DFT results

Formula, Symmetry, Case, Method, Remark, ΔE_sub [eV]
hexagonal LaNiBi intermetallic, No. 194, "Cd_Bi, 1/12 substitution", DFT-r2SCAN, -, 1.87
SrScPd2Al, I-4m2, "Pb substituting for Al, 1 in 5", DFT (LDA), doubtful: it includes the strain energy of another functional's geometry, 0.51